First-principles data

We ran DFT (PBEsol) on the band of the antisymmetric Si-Cl stretch of Cl bonded to Si (one mode per cell) at the reacting site after the step SiH2Cl2(g) → SiHCl2* + H* (at the two atoms of one dimer (bare Ge and bare Ge)) on clean Si(001)-2×1 (2.4 nm² cell) (remark: the product may have lower forms) and found that its harmonic wavenumber is 559 cm-1. We ran DFT (PBEsol) on rutile TiO₂ ((111) film, +1% epitaxial strain, C2 structure) (remark: not checked against measurements) and found that its lowest zone-center optical phonon (24-atom cell, no LO-TO splitting) is 20 cm-1 and its highest zone-center optical phonon (24-atom cell, no LO-TO splitting) is 783 cm-1. When an N dangling bond (backed by three Ga) with added H near the interface of Al2O3 on GaN(0001) (1.3 Å into the GaN from interface 2, the N face, (000-1), of GaN against Al2O3) is calculated with HISS (remark: one site in one model; a lower structure may be missing; not checked against measurements), the passivation reaction energy (negative if exothermic) exchanging atoms with H2 molecules (Fermi level at mid-gap of GaN) is -2.51 eV. When H2 adsorbed on methylated amorphous SiO2 (a model of SiOCH), with 2.8 Si-CH3 and 1.4 OH per nm², carrying the product of O-H* + Ru(PhEt)(Et-chd) → O-Ru(PhEt)(Et-chd·H)* (1.45 nm² surface unit cell, gas-phase pressure of 10 Pa) is calculated with transition-state theory on rev-vdW-DF2//r²SCAN+rVV10 (remark: not checked against measurements; one patch of a glass that a learned potential made; the slab may have a lower form), the log10 of the equilibrium fractional coverage by the intact molecule, ignoring reactions (250 °C) is -6.8. When gaseous InHI2⁺ (doublet, cation of: hydridodiiodoindium) is calculated with ωB97X-D3(BJ), the Hirshfeld charge on the In atom is 0.66 e, the Hirshfeld charge on the H atom is -0.02 e, the Hirshfeld charge on each I atom is 0.18 e, the Hirshfeld spin population on the In atom is 0.01, the Hirshfeld spin population on the H atom is 0.00 and the Hirshfeld spin population on each I atom is 0.50. We ran ωB97M-V//PBE0-D3(BJ) on the gas-phase reaction Y(MeCp)3 + H2O → Y(MeCp)2(OH) + MeCpH (remark: not checked against measurements) and found that its reaction enthalpy at 298 K is 17.6 kJ/mol, its Gibbs energy of reaction at 298 K and 1 bar is -4 kJ/mol, its Gibbs energy of reaction at 500 K and 1 bar is -18 kJ/mol and its Gibbs energy of reaction at 700 K and 1 bar is -33 kJ/mol. When an In atom (with a share of the trapped electrons; neighbours O at 2.19, 2.22, 2.25 and 2.42 Å; nearest metal In at 2.93 Å; 1.65 Å from the defect) at an O vacancy (charge 0; the missing O was bonded to 2 In and 1 Zn; nearest metals In at 1.6 Å, In at 1.7 Å, Zn at 2.2 Å, Ga at 3.2 Å and Zn at 3.3 Å) in low-density a-InGaZnO₄ model with ρ = 5.24 g·cm⁻³ is calculated with HSE06 ΔSCF on r²SCAN geometries (remark: not checked against measurements; a learned potential made the glass), the core-level In 3d binding-energy shift (relative to its element's mean in the defect-free film) is 0.04 eV. When the gas-phase reaction NbCl4(OMe) → NbCl4 + OMe is calculated with CCSD(T)//PBE0-D3(BJ) (remark: not checked against measurements), the bond dissociation enthalpy at 298 K is 328.5 kJ/mol. We ran harmonic transition-state theory on rev-vdW-DF2 on the reaction Al(CH3CH(CH2)CH3)3Cl* + Ti(CH3)Cl2* → Al(CH3CH(CH2)CH3)2Cl* + Ti(CH3CH(CH2)CH3)(CH3)Cl2* on Al-terminated Al3Ti(110) (remark: this method missed its lab check on barriers) and found that its log10 of the forward rate constant in s⁻¹ (200 °C, per site at unit coverages) is 0.9, its log10 of the forward rate constant in s⁻¹ (300 °C, per site at unit coverages) is 2.8, its log10 of the forward rate constant in s⁻¹ (400 °C, per site at unit coverages) is 4.0 and its log10 of the backward rate constant in s⁻¹ (300 °C, per site at unit coverages) is -1.4. When (cyclopentadienyl)tris(dimethylamido)hafnium adsorbed on hydroxylated monoclinic ZrO2(-111), with 4.5 bridging OH per nm² (1.33 nm² cell) is calculated with transition-state theory on HSE06-D3(BJ)//r²SCAN+rVV10 (remark: not checked against measurements; a lower, reacted state exists; includes a rearrangement of the surface), the Arrhenius activation energy of molecular desorption (250 °C) is 1.46 eV, the log10 of the rate constant of molecular desorption in s⁻¹ (150 °C) is 5.5, the log10 of the rate constant of molecular desorption in s⁻¹ (250 °C) is 8.8, the log10 of the rate constant of molecular desorption in s⁻¹ (350 °C) is 11.1 and the log10 of the rate constant of molecular desorption in s⁻¹ (450 °C) is 12.7. We ran optB88-vdW//rev-vdW-DF2 on the step in which adsorbed Rh(CH₂CHCH₂)₃ and adsorbed O react to give adsorbed Rh(CH₂CHCH₂)₂ and adsorbed CH₂CHCH₂O on Rh(111) (remark: this method puts whole depositions too far uphill) and found that its reaction energy (each species adsorbed separately) is -1.75 eV. When the loss of one F atom from adsorbed MoF₆ to the Mo(110) surface, leaving MoF₅* and F*, at a fluorine precoverage of 7.1 atoms per nm² (1.12 nm² of surface per periodic cell) is calculated with r²SCAN+rVV10//rev-vdW-DF2 (remark: this method puts whole depositions too far uphill; the layer rearranges into a higher form than its reference, and a lower one may exist; an adsorbed state may be short-lived; it may split as it lands), the reaction energy (each species adsorbed separately) is -1.78 eV. When the reaction N-H* + MoO2Cl2 → N-MoO2Cl* + HCl at a full inhibitor layer of 1,2-ethanedithiol (bound by ethanedithiol + NH2* → C2H5S2* + NH3; 3.4 per nm²) on amorphous Si₃N₄ with surface densities of 4.3 NH₂ and 4.3 NH per nm² (cell footprint 1.16 nm²) is calculated with r²SCAN+rVV10 (remark: one patch of a glass that a learned potential made; the reference layer relaxed to a lower form; the slab has a lower form), the reacting Mo-N distance at the transition state is 2.00 Å, the reacting N-H distance at the transition state is 1.47 Å, the reacting Mo-Cl distance at the transition state is 3.08 Å and the reacting H-Cl distance at the transition state is 1.46 Å. When Ir/h-BN free-standing monolayer with a pentagon-heptagon grain boundary, tilt angle 21.8°, homoelemental N-N bonds (one Ir atom) is calculated with r²SCAN+rVV10 (remark: not checked against measurements; a trap on the path costs more to leave; from below, a trap on the path costs more to leave; the highest hop lies on one face, not in the crossing), the barrier to pass through the sheet from where it lands (from above) is 1.12 eV and the barrier to pass through the sheet from where it lands (from below) is 1.41 eV. We ran scalar-relativistic r²SCAN on a pair of neutral Ga and W atoms in vacuum (lowest state found, positive when the dipole vector (− to +) points toward W) and found that its dipole moment (0.35 Å apart) is -0.86 D, its dipole moment (0.4 Å apart) is 0.56 D, its dipole moment (0.45 Å apart) is 1.66 D, its dipole moment (0.5 Å apart) is 2.91 D, its dipole moment (0.6 Å apart) is 5.63 D and its dipole moment (0.7 Å apart) is 4.35 D. When a surface Co atom (bonded to H and 9 Co, and to C of the adsorbate; 0.1 Å above the adsorbate-free surface's top heavy atom) beside reacted Pt(MeCp)Me3 (split into C7H10Pt (on Co) and 2 × CH3 (on Co)) on adsorbate-free Co(0001) (coverage 1.19 × 10¹⁴ cm⁻²) is calculated with r²SCAN ΔSCF on r²SCAN+rVV10 geometries (remark: its lab check passed, but had no case like this; other products may be lower; about the mean of a spin-split line), the core-level Co 2p3/2 binding-energy shift (relative to the substrate's own line) is -0.02 eV, the initial-state part of the Co 2p3/2 shift (relative to the substrate's own line) is -0.10 eV and the final-state (screening) part of the Co 2p3/2 shift (relative to the substrate's own line) is 0.08 eV.